Computed values

r2SCAN predicts that ZrAuCu (P-6m2, no. 187) has a DOS near E$_F$ (about ±0.4 eV) of 0.598 states/eV per atom. r2SCAN predicts that calcium substituting for lanthanum (18-fold site) in La$_2$CoPd$_3$Ge$_4$ (P4mm, no. 99) (1-in-8 replacement) has a DOS near E$_F$ (about ±0.4 eV) of 0.620 states/eV per atom. HISS predicts that a neutral strontium-site vacancy in Sr$_3$MgP (Pm-3m, no. 221) (40-atom simulation cell) has a DOS near E$_F$ (about ±0.4 eV) of 0.676 states/eV per atom. AM05 gives a neutral sulfur-site vacancy in HfAg$_3$S$_4$ (P-43m, no. 215) (32-atom simulation cell) a DOS near E$_F$ (about ±0.4 eV) of 0.505 states/eV per atom.